DFT results

amorphous InGaZnO4 quenched at 3 K/ps, O atom (neighbours Ga at 1.88 Å (which has 5 O), Zn at 1.96 Å (4 O), Zn at 2.02 Å (4 O), In at 2.23 Å (6 O)), undefected host, quenched structure no. 1 by r2SCAN ΔSCF (remark: not checked against measurements; a learned potential made the glass) => O 1s core-level binding energy shift relative to the O average in the defect-free film 0.47 eV